Hole carriers in half-Heusler PdSbSc was studied in r2SCAN with spin–orbit coupling (remark: The undoped crystal's own electrons and holes change the coefficient by 10 μV/K or more up to 10¹⁸ per cm³ at 300 K, up to 10¹⁹ at 600 K and up to 10²⁰ at 900 K, and the second set's often at heavier doping and lower temperature too. Those values hang on the gap, and on giving electrons and holes the same relaxation time. HSE06 gives these bands a gap of 0.40 eV), where its thermopower at 900 K for a doping level of 1e+18 cm⁻³ equals 44 μV/K, its thermopower at 900 K for a doping level of 1e+19 cm⁻³ equals 77 μV/K, its thermopower at 900 K for a doping level of 1e+20 cm⁻³ equals 188 μV/K and its thermopower at 900 K for a doping level of 1e+21 cm⁻³ equals 88 μV/K.